We ran harmonic transition-state theory on optB88-vdW//rev-vdW-DF2 on the surface reaction MoO₂(C₂H₅)F_ads → MoO₂F_ads + C₂H₅_ads over Mo(110) (remark: the same calculation in rev-vdW-DF2 missed its lab check on barriers) and found that its decadic logarithm of the forward rate coefficient in s⁻¹ at 200 °C is 8.8, its decadic logarithm of the forward rate coefficient in s⁻¹ at 300 °C is 9.5, its decadic logarithm of the forward rate coefficient in s⁻¹ at 400 °C is 10.0 and its log10 of the site-normalized backward rate constant in s⁻¹ at unit coverages, 300 °C is 5.5.
When the reaction Ru(C6H6)(chd)* → Ru(cyclo[CCHCHCHCHCH])(chd)* + H* on Ru(0001) precovered with 1.3 C6H6 per nm² (1.59 nm² cell, chd: 1,3-cyclohexadiene) is calculated with harmonic transition-state theory on r2SCAN+rVV10//rev-vdW-DF2 (remark: the same calculation in rev-vdW-DF2 missed its lab check on clean surfaces' barriers; the barrier may be too high, as the path starts above the reactants' lowest state), the decadic logarithm of the forward rate coefficient in s⁻¹ at 200 °C is 7.0, the decadic logarithm of the forward rate coefficient in s⁻¹ at 300 °C is 8.0, the decadic logarithm of the forward rate coefficient in s⁻¹ at 400 °C is 8.8 and the log10 of the site-normalized backward rate constant in s⁻¹ at unit coverages, 300 °C is -15.1.